DFT results

amorphous SiO2 with 4.1 OH/nm², reaction O-H* + HfCl4 → O-HfCl3* + HCl at a full inhibitor layer of pivalic acid (bound by tBuCOOH + OH* → C5H9O2* + H2O; 2.8 per nm²), less one molecule per cell,, slab cell with a surface area of 1.45 nm² by HSE06-D3(BJ)//r2SCAN+rVV10 (remark: not checked against measurements; one patch of a glass that a learned potential made; the slab has a lower form) => apparent activation energy relative to the separated reactants -0.62 eV, barrier height measured from the adsorbed state 0.67 eV, TS energy on the inhibited surface relative to that on the uninhibited surface, each at its best site 0.11 eV, E(adsorbed products) − E(separated reactants) -1.02 eV, reaction energy to the fully separated products, referenced to the separated reactants -0.62 eV
RuAl(110) (clean surface), surface Ru atom (bonded to 6 Al and 4 Ru, and to Ti and I of the adsorbate; 0.2 Å above the adsorbate-free surface's top heavy atom) beside intact adsorbed TiI4, coverage 1.00 × 10¹⁴ cm⁻² by PBEsol ΔSCF on r2SCAN+rVV10 geometries (remark: its lab check passed, but had no case like this; partly dissociated, with a bond stretched by over 18%; at best metastable, as a reacted form is lower) => Ru 3d5/2 relative binding energy (substrate line set to zero) 0.34 eV
gas-phase reaction CH3N(CH3)CH2CHNCH3 → HN(CH3)2 + CH2CHNCH2 by RPBE//PBE0-D3(BJ) (remark: not checked against measurements) => molar enthalpy of reaction at 298 K 43.5 kJ/mol
aqueous-phase scission of the silicon–oxygen bond in SiF3-OSiH3 (a molecular model for SiO2) by NH3, plus 3 explicit H2O, etchant conc. 1 M, proceeding associatively by ωB97M-V/SMD//B3LYP-D4 (remark: this method missed its lab check) => ΔG‡ of TS4 (Si–O bond scission) measured from the separated reactants at 25 °C 21.3 kJ/mol, product-complex free energy at 25 °C, referenced to the free reactants 0.5 kJ/mol
wz-AlN:Zn,Hf with 8.33% Zn and 8.33% Hf as percentages of all cation sites, (0001) layer biaxially strained by +1%, one Al40Zn4Hf4N48 quasirandom cell, no configurational averaging by r2SCAN+rVV10 => average Born dynamical charge of Al transverse to the c axis 2.58 e, Z*33(Al), mean, with axis 3 along c 2.75 e, average Born dynamical charge of Zn transverse to the c axis 1.83 e, Z*33(Zn), mean, with axis 3 along c 1.99 e, average Born dynamical charge of Hf transverse to the c axis 3.49 e, Z*33(Hf), mean, with axis 3 along c 4.25 e
Si0.5Ge0.5(100)-(2×1), with one H on each dimer atom, surface Ge atom (bonded to H and 2 Ge, and to Si of the adsorbate; 0.1 Å above the adsorbate-free surface's top heavy atom) beside reacted SiH2 (inserted into a surface Ge-Si bond), coverage 0.82 per nm² by r2SCAN+rVV10 (remark: one random arrangement of the alloy; other products may be lower) => bond length d(Ge-H) 1.54 Å, minimum Ge–Ge bond length 2.43 Å, longest Ge–Ge bond 2.44 Å, distance from surface Ge to the bonded Si atom of the adsorbate 2.38 Å
La-doped wurtzite Al0.75Sc0.25N with La on 16.7% of cation sites, biaxially strained (0%) (0001) film, single Al28Sc12La8N48 SQS, coherent polarization reversal through the layered hexagonal phase by PBEsol (remark: the same calculation in r2SCAN+rVV10 missed its lab check; real films switch at far lower fields) => intrinsic coercive field from the maximum slope of the switching path, forward 22.8 MV/cm, backward intrinsic coercive field (maximum-slope estimate from the switching path) 25.7 MV/cm
anatase TiO2 in I41/amd, Ge on Ti's site, charge +1, spin 1/2, about Cs symmetry, nucleus: Ti with 6 O at 1.87 to 2.30 Å, 2.3 Å from the atom with the most spin by HSE06 => integrated p spin density inside the atomic PAW sphere -0.002 electrons, d-projected spin magnetization within the atom's PAW sphere -0.008 electrons
amorphous HfO2 with 6.7 OH/nm², reaction OH* + Si(nBu)(OH)3 → C4H11O3Si* + H2O (Si(nBu)(OH)3 = butyltrihydroxysilane), at a gas pressure of 10 Pa, in a 1.19 nm² simulation cell by transition-state theory on ωB97M-V//r2SCAN+rVV10 (remark: r2SCAN+rVV10 missed its lab check on sticking probabilities; a lower path may exist; one patch of a glass that a learned potential made; with estimated vibrations) => Arrhenius activation energy of the reaction from the adsorbed state at 250 °C 0.41 eV, log k (base 10, k in s⁻¹) for the surface reaction from the adsorbed state at 250 °C 8.8, log10 of the back-reaction rate constant in s⁻¹ at 250 °C 6.2, log10 of the reactive sticking probability at 250 °C 0.0
a-In-Zn-O (cation ratio In:Zn = 1:1), O atom (bonded to 1 In and 3 Zn; 3.61 Å from the defect) at an O vacancy (charge 0; the missing O was bonded to 4 In; nearest metals In at 1.9 Å, In at 2.1 Å, In at 2.2 Å, In at 2.4 Å and Zn at 3.5 Å) by r2SCAN (remark: not checked against measurements; a learned potential made the glass; it may ionize in a larger cell; with the core hole its sign may differ) => O 1s XPS binding energy shift (initial-state approximation) referenced to the mean of all O sites in the defect-free film -0.19 eV, initial-state chemical shift of the O 1s XPS binding energy from the same atom's defect-free value -0.19 eV
the gas-phase ion-pair formation e⁻ + SiMeCl → SiCl⁺ + CH3⁻ + e⁻ by B2GP-PLYP-D3(BJ)//ωB97X-D3(BJ) (remark: not checked against measurements) => reaction threshold energy from thermochemistry at 0 K 10.36 eV
Si(100)-(2×1) slab fully Cl-capped at the dimers, one Cl per dimer atom, etch step (*Ge)SiCl3 + HCl(g) → *GeH + SiCl4(g) (HCl breaking the last Si-Ge back bond; once the site has reacted with 2 Cl2; Ge in place of two of the site's Si neighbours), A = 1.18 nm² per surface cell by HSE06-D3(BJ)//r2SCAN+rVV10 (remark: not checked against measurements; includes the strain of a crowded layer) => ΔE_ads before reaction (negative if bound) -0.23 eV